Calculated properties

We ran BEEF-vdW on In3TiSn2O6 [C2/m] (C2/m order with 56% unlike pairs) (remark: doubtful: it includes the strain energy of another functional's geometry) and found that its E_f is -1.37 eV/atom.